{"compound": "V2Ni9Ga intermetallic", "space_group": "P4/mmm", "method": "r²SCAN", "interband ε2 (3 eV)": 17, "interband ε2 (5 eV)": 6.5}
{"compound": "La3Pd2Ag4 intermetallic", "space_group": "C2/m", "method": "r²SCAN", "interband ε2 (0.5 eV)": 70, "interband ε2 (0.75 eV)": 45, "interband ε2 (1 eV)": 34, "interband ε2 (1.25 eV)": 25, "interband ε2 (1.5 eV)": 18, "interband ε2 (2 eV)": 10}
{"compound": "SrMgZnSn2 intermetallic", "space_group": "P4/nmm", "method": "r²SCAN", "interband ε2 (3 eV)": 18, "interband ε2 (5 eV)": 5.0}
{"compound": "Ag9Au2Sn", "space_group": "P4/mmm", "method": "r²SCAN", "interband ε2 (0.5 eV)": 86, "interband ε2 (0.75 eV)": 44, "interband ε2 (1 eV)": 26, "interband ε2 (1.25 eV)": 13, "interband ε2 (1.5 eV)": 11, "interband ε2 (2 eV)": 6.6}